compound; system; functional; remark; log10 of the rate constant of crossing the barrier in s⁻¹ (400 °C); log10 of the rate constant of crossing the barrier in s⁻¹ (600 °C); log10 of the rate constant of crossing the barrier in s⁻¹ (800 °C); log10 of the rate constant of crossing the barrier in s⁻¹ (1000 °C)
otherwise clean Si(001)-2×1; "reaction SnH2* → SnH* + H* (decomposition of an adsorbed fragment; the group's H moves to a surface Si atom that is two bonds from its site) bridging the two atoms of one dimer (Si and Si), 2.36 nm² cell"; transition-state theory on r²SCAN+rVV10; "this method missed its lab check on barriers; the path was followed in a higher electronic state"; 9.3; 10.1; 10.6; 11.0